r2SCAN predicts that TiNi₄Cd [F4̄3m] has a formation enthalpy of -0.23 eV atom⁻¹. r2SCAN gives ScPtAl [P6̄2m] a bulk modulus B0 of 135 GPa. PBEsol predicts that Na₉Ti₃AlAs₈ [C2] has a net magnetization of 0.00 μB/atom. r2SCAN gives TaW₂Mo [P1] a ρ_calc of 16.44 g cm⁻³, an energy relative to competing phases of 11 meV atom⁻¹, an E_coh per atom of 7.50 eV atom⁻¹ and a DOS at EF of 0.34 per eV per atom. r2SCAN predicts that Hf₅O₉S [P2₁/c] has an atomic volume of 12.2 A^3/atom. HSEsol gives CaSiN2 [P212121] a calculated Eg of 4.61 eV. In experiments on CaSiN2 (orthorhombic, Pbca), the optical gap is 4.16 eV (powder, diffuse reflection spectrum). r2SCAN gives WOs2Ir [P2/m] a ρ_calc of 21.74 g cm⁻³, an energy relative to competing phases of 85 meV atom⁻¹, an E_coh per atom of 7.97 eV atom⁻¹ and a DOS at EF of 0.48 per eV per atom. r2SCAN predicts that Cu₂Pa₄O₁₁ [C2/c] has a net magnetization of 0.00 μB/atom.